Calculated properties

r²SCAN+rVV10 on rev-vdW-DF2 geometries gives an ordered monolayer of the thiol C8H18S (R-SH → RS* + ½ H2, R = octyl) on bare θ-TaN(0001), ending in Ta (3.84 molecules per nm², 2 per cell) (remark: this kind of calculation missed its lab check; such changes were mostly too negative) a work function difference (coated minus uncoated) of -2.06 eV. PBEsol on HSE06 geometries gives Mg on Ga's site next to Mg on Ga's site in zinc-blende GaP [F-43m] (charge -1, spin 1/2, about C2v symmetry, nucleus: P with 2 Ga at 2.30 to 2.31 Å and 2 Mg at 2.49 to 2.50 Å, with the most spin) (remark: probably depends on the cell's size) an atomic spin population (Voronoi partitioning) of 0.194 electrons. rev-vdW-DF2 gives Rh(hfac)(CO)2 adsorbed on Rh(211) precovered with 5.6 Al per nm² (1.78 nm² cell, hfac: hexafluoroacetylacetonate) (remark: this method missed its lab check on clean surfaces; it may split as it lands) an energy of adsorption (negative = exothermic) of -5.47 eV. HSE06 ΔSCF on r²SCAN+rVV10 geometries gives a surface O atom (bonded to H and Si, and to Sr of the adsorbate; 0.1 Å above the adsorbate-free surface's top heavy atom) beside intact adsorbed Sr(C5Me5)2 on α-cristobalite SiO2(101) with 4.9 single silanols per nm² (coverage 0.61 per nm²) (remark: its lab check passed, but had no case like this; at best metastable, as a reacted form is lower) an O 1s core-level binding energy (CLBE, from the surface's pre-adsorption vacuum level, aligned to one measured peak) of 538.57 eV and an E_B(O 1s) − E_B(substrate O 1s) of 0.62 eV. HSE06 hybrid DFT predicts that tin replacing hafnium complexed with niobium replacing hafnium in monoclinic hafnium(IV) oxide (charge 0, spin 1/2, about C1 symmetry, nucleus: O with 1 Nb at 1.98 Å, 1 Hf at 2.09 Å and 1 Sn at 2.12 Å, 1.98 Å from the atom with the most spin) has an isotropic part of the ¹⁷O hyperfine tensor of 4.33 MHz, a ¹⁷O anisotropic HFCC A_aniso (A∥ = A_iso + 2A_aniso) of 1.71 MHz, an atomic spin population (Voronoi partitioning) of 0.017 electrons, a site-projected net spin of s character (PAW sphere) of -0.001 electrons and a local p-channel spin population (PAW-sphere projection) of -0.012 electrons. RPBE on r²SCAN geometries predicts that an extra V atom in amorphous Ni55W45 (relaxed from the largest voids, mean over sites) (remark: the same calculation in r2SCAN missed its lab check; a learned potential made the glass; single hops understate the barrier to diffusion) has a smallest single-jump activation barrier of 2.28 eV. rev-vdW-DF2 gives Mo((CH3)3CN)2Cl2 adsorbed on Mo(110) precovered with 3.4 C2H5 per nm² (supercell area of 1.75 nm²) (remark: it may split as it lands) an adsorbate net charge from Bader charge analysis of -1.90 e, a work-function difference between the surface with and without the adsorbate of -0.12 eV and a largest harmonic frequency of the adsorbed species of 3038 cm^-1. r²SCAN with semicore states predicts that an O atom (bonded to 3 Ga at 1.81 to 2.09 Å) in amorphous Ga2O3 (defect-free, quenched sample 8) (remark: such values missed their lab check; a learned potential made the glass) has a NQCC C_Q for ¹⁷O of -5.52 MHz. RPBE molecular dynamics predicts that one impact of a neutral 8 eV He atom on bare W(100) surface (incidence along the surface normal, lateral distance 1.29 Å to one W at the top and 1.64 Å to another W at the top, slab temperature 0 K) (remark: not checked against measurements; the slab relaxed to another structure in this functional; one trajectory, not a mean) has a N_broken (slab bonds, final) of 0.00. HSE06 on r²SCAN geometries gives an O atom (bonded to 3 In; to 4 In without the defect; 2.21 Å from the defect) at an O vacancy (charge +2; the missing O was bonded to 4 In; nearest metals In at 2.3 Å, In at 2.7 Å, In at 2.7 Å, In at 2.9 Å and In at 3.5 Å) in amorphous indium-zinc oxide (5:1 In:Zn) (remark: such values missed their lab check; a learned potential made the glass; includes a lasting rearrangement of the glass) a NQCC C_Q for ¹⁷O of 4.32 MHz. r2SCAN meta-GGA predicts that substitutional antimony complexed with substitutional antimony in elemental silicon (Si) (N↑ − N↓ equivalent to 0 μB at q = +2 and 1 μB at q = +1) (remark: the pair isn't bound at some charges; depends on the cell's size; such values missed their lab check) has a lattice relaxation energy in charge state +2, starting from the relaxed structure of charge state +1 of 0.01 eV, a Huang–Rhys factor on the q = +2 potential energy surface, starting from the q = +1 structure of 0.36, an effective phonon energy ħΩ in charge state +2, along the +2/+1 configuration coordinate of 27 meV, a lattice relaxation energy in charge state +1, starting from the relaxed structure of charge state +2 of 0.01 eV, a Huang–Rhys factor on the q = +1 potential energy surface, starting from the q = +2 structure of 0.35 and an effective phonon energy ħΩ in charge state +1, along the +2/+1 configuration coordinate of 25 meV. rev-vdW-DF2 predicts that CH3CHI* on Ru(0001) with C5H5 preadsorbed at 1.9 nm⁻² (supercell area of 1.59 nm²) (remark: an adsorbed state may be short-lived) has an adsorbate net charge from Bader charge analysis of -0.12 e, a work-function difference between the surface with and without the adsorbate of 0.03 eV and a largest harmonic frequency of the adsorbed species of 3030 cm^-1.